First-principles data

Y2Cu7Al12 in P-3 by r2SCAN → plasma energy ħω_p 4.20 eV, Fermi velocity vF (rms) 5.97 ×10⁵ m/s, λ × ρ0 18.3 ×10⁻¹⁶ Ω m², ωp,min 3.37 eV, maximum plasma frequency 5.50 eV, best-axis ρλ 11.8 ×10⁻¹⁶ Ω m²
YCo6Zn6 in Immm by r2SCAN → plasma energy ħω_p 4.02 eV, Fermi velocity vF (rms) 5.48 ×10⁵ m/s, λ × ρ0 19.0 ×10⁻¹⁶ Ω m², ωp,min 3.33 eV, maximum plasma frequency 5.09 eV, best-axis ρλ 13.4 ×10⁻¹⁶ Ω m²
Sc3Ni2PdSn3 in P-62m by r2SCAN → plasma energy ħω_p 2.86 eV, Fermi velocity vF (rms) 4.21 ×10⁵ m/s, λ × ρ0 27.4 ×10⁻¹⁶ Ω m², ωp,min 0.93 eV, maximum plasma frequency 4.78 eV, best-axis ρλ 10.3 ×10⁻¹⁶ Ω m²
TaNiCu in P-6m2 by r2SCAN → plasma energy ħω_p 5.73 eV, Fermi velocity vF (rms) 4.92 ×10⁵ m/s, λ × ρ0 7.95 ×10⁻¹⁶ Ω m², ωp,min 5.21 eV, maximum plasma frequency 6.65 eV, best-axis ρλ 6.55 ×10⁻¹⁶ Ω m²
HfNbMoIr in F-43m by r2SCAN → plasma energy ħω_p 3.39 eV, Fermi velocity vF (rms) 5.55 ×10⁵ m/s, λ × ρ0 25.6 ×10⁻¹⁶ Ω m²
U2Co3BeSi4 in P-4m2 by r2SCAN → plasma energy ħω_p 1.78 eV, Fermi velocity vF (rms) 1.73 ×10⁵ m/s, λ × ρ0 28.9 ×10⁻¹⁶ Ω m², ωp,min 0.97 eV, maximum plasma frequency 2.07 eV, best-axis ρλ 21.8 ×10⁻¹⁶ Ω m²
SrRhBi in Pnma by r2SCAN+rVV10 → plasma energy ħω_p 3.20 eV, Fermi velocity vF (rms) 4.16 ×10⁵ m/s, λ × ρ0 20.8 ×10⁻¹⁶ Ω m², ωp,min 2.75 eV, maximum plasma frequency 3.70 eV, best-axis ρλ 16.4 ×10⁻¹⁶ Ω m²
MoNi2Pt2 in C2/m by r2SCAN → plasma energy ħω_p 3.75 eV, Fermi velocity vF (rms) 3.05 ×10⁵ m/s, λ × ρ0 12.0 ×10⁻¹⁶ Ω m², ωp,min 3.13 eV, maximum plasma frequency 4.14 eV, best-axis ρλ 9.96 ×10⁻¹⁶ Ω m²